Computed values

gaseous SnMe3(NHMe)⁻ (doublet, anion of: trimethyl(methylamido)tin) was studied in ωB97X-D3(BJ) (remark: the ion is at best metastable), where its widest C–Sn–N angle equals 167 deg.